Simulation summary

According to MACE-MPA-0 (machine-learned potential), a neutral vacant O site (next to 1 Ti) in TiZrPb₂O₆ [I4mm, No. 107] (30-atom simulation cell, with respect to the elemental phases) has an E_f of 4.90 eV.
According to PET-MAD-S 1.6 (machine-learned potential), a neutral vacant Hf site in a sheet of HfTe₂ (Te-rich limit, 36-atom supercell) has an E_f of 2.65 eV.